We ran GAM on monoclinic Sn$_{5}$Se$_{3}$Te$_{2}$ (C2/m, no. 12) and found that its calculated energy gap is 0.00 eV.